First-principles data

PET-OMat-S (machine-learned potential) run on spinel MgY2Se4 finished: formation energy from the elements = -1.72 eV per atom
MACE-MPA-0 (machine-learned potential) run on Au8O3S [P-42m] finished: lowest q = 0 optical phonon frequency ν_opt (minus sign if imaginary) = 11.60 cm-1